DFT results

* tungsten carbide (P-6m2), Br_i diffusion, at rest Br takes a site of C and pushes that atom out, at the highest saddle for diffusion in three dimensions, Br next to 3 C and 4 W: r2SCAN meta-GGA shortest Br-C distance 2.09 Å, shortest Br-W distance 2.17 Å, distance of Br from the nearest ideal W site 1.69 Å